First-principles data

monoclinic CsHSO₄(100) (O-terminated, with O and Cs beneath) was studied in r2SCAN meta-GGA, where its γ_surf equals 0.19 J/m2.
The (110) surface of Li2GeO3 in Cmc21 (ending in LiO over LiGeO) was studied in r2SCAN meta-GGA, where its γ_surf equals 1.00 J/m2.
Within r2SCAN meta-GGA, ilmenite-type LiNbO₃(0001) (Li-terminated, with 3 O beneath) is found to have a γ_surf of 0.33 J/m2.
Within r2SCAN meta-GGA, NpAsS(001) in No. 11 (S-terminated, with Np beneath) is found to have a γ_surf of 0.58 J/m2.
Within r²SCAN+rVV10, the (102) surface of NH4AlF4 in P42/mbc (ending in half a plane of F over HF2, half a plane of F and 3 H) is found to have a γ_surf of 0.70 J/m2.
K₂CdSb(SH)S₃(001) in No. 2 (K-terminated, with Sb beneath) was studied in r²SCAN+rVV10, where its γ_surf equals 0.39 J/m2.
ErPdSn(10-10) in No. 189 (terminated by a half layer of ErPdSn, with Sn beneath) was studied in r2SCAN meta-GGA, where its γ_surf equals 1.29 J/m2.
Within r2SCAN meta-GGA, the (001) surface of tetragonal YC2 in I4/mmm (ending in C over Y) is found to have a γ_surf of 1.16 J/m2.
WCo₃(010) in No. 59 (terminated by a half layer of Co, with WCo beneath) was studied in r2SCAN meta-GGA, where its γ_surf equals 2.96 J/m2.
Within r²SCAN+U, CaMnP₂O₇(100) in No. 2 (O-terminated, with O beneath) is found to have a γ_surf of 0.60 J/m2.
MgNiO₃(0001) in No. 148 (Mg-terminated, with 3 O beneath) was studied in r²SCAN+U, where its γ_surf equals 1.00 J/m2.
The (101) surface of Ca6MoO8 in I4/mmm (ending in half a plane of Ca over O) was studied in r²SCAN+U, where its γ_surf equals 1.42 J/m2.
Within r2SCAN meta-GGA, Mo₄CrSi₃(110) in No. 140 (terminated by a half layer of Si, with 2 Mo beneath) is found to have a γ_surf of 2.46 J/m2.
Zn₂GaO₂N(010) in No. 36 (Zn₂GaO₂N-terminated, with Zn₂GaO₂N beneath) was studied in r2SCAN meta-GGA, where its γ_surf equals 1.39 J/m2.
Within r2SCAN meta-GGA, CaNb₂O₄(102) in No. 57 (terminated by 2 Nb, with Ca beneath) is found to have a γ_surf of 1.82 J/m2.
Within r2SCAN meta-GGA, Mn₃Au₁₁(20-1) in No. 12 (terminated by a half layer of Au, with a half layer of Au, a half layer of Au, Au, Au and Mn beneath) is found to have a γ_surf of 1.20 J/m2.
SrTi(BO₃)₂(01-12) in No. 148 (terminated by a half layer of O, with B, O, a half layer of O and SrTi beneath) was studied in r2SCAN meta-GGA, where its γ_surf equals 0.78 J/m2.
Within r²SCAN+rVV10, C₂H₁₀CdCl₄N₂(010) in No. 14 (HCl-terminated, with H beneath) is found to have a γ_surf of 0.29 J/m2.
Within r2SCAN meta-GGA, the (100) surface of SrCa2In2Ge in Cmcm (ending in SrCa2In2Ge over SrCa2In2Ge) is found to have a γ_surf of 0.79 J/m2.
CaZrO₃(10-14) in No. 148 (O-terminated, with 2 O beneath) was studied in r2SCAN meta-GGA, where its γ_surf equals 1.08 J/m2.
Ge₅AsTe₄(110) in No. 139 (Ge₅AsTe₄-terminated, with Ge₅AsTe₄ beneath) was studied in r²SCAN+rVV10, where its γ_surf equals 0.38 J/m2.
The (131) surface of LaNiSn2 in Cmcm (ending in Ni over Sn) was studied in r2SCAN meta-GGA, where its γ_surf equals 0.87 J/m2.
C₁₆H₁₂CoN₆S₂(201) in No. 15 (H-terminated, with S (out of C₂HNS), H (out of C₂HNS), C (out of CH), C₂H, H (out of CHN), a half layer of H₂N₂, CN (out of CHN), C, H (out of CH), C, H, C₂NS (out of C₂HNS), Co, C₂HN (out of C₂HNS) and C beneath) was studied in r²SCAN+rVV10, where its γ_surf equals 0.23 J/m2.
Within r2SCAN meta-GGA, LaPdP(10-10) in No. 194 (terminated by a half layer of La, with PdP beneath) is found to have a γ_surf of 1.50 J/m2.
Ba₂La₂NiTe₂O₁₂(01-12) in No. 148 (LaO-terminated, with O beneath) was studied in r²SCAN+U, where its γ_surf equals 1.30 J/m2.
Within r²SCAN+rVV10, BaPdTe(10-12) in No. 194 (PdTe-terminated, with 2 Ba beneath) is found to have a γ_surf of 0.69 J/m2.
Within r2SCAN meta-GGA, V₃C₂(10-10) in No. 167 (V₃C₂-terminated, with V₃C₂ beneath) is found to have a γ_surf of 3.64 J/m2.
Within r²SCAN+U, the (001) surface of Ta2VO6 in P42/mnm (ending in half a plane of VO2 over TaO2) is found to have a γ_surf of 1.61 J/m2.
The (102) surface of CaHfPt2 in P4/mmm (ending in Pt over CaHf) was studied in r2SCAN meta-GGA, where its γ_surf equals 1.29 J/m2.
Within r2SCAN meta-GGA, the (010) face of sanmartinite (ZnWO₄) (terminated by 2 O, with Zn beneath) is found to have a γ_surf of 0.47 J/m2.
Within r2SCAN meta-GGA, the (01-12) surface of Li2(BH4)(NH2) in R-3 (ending in H (out of HN) over half a plane of H, H, N (out of HN) and LiH4) is found to have a γ_surf of 0.15 J/m2.
Within r2SCAN meta-GGA, the (111) surface of BiMnO3 in C2/c (ending in O (out of BiO) over half a plane of O, Bi (out of BiO) and Bi) is found to have a γ_surf of 0.76 J/m2.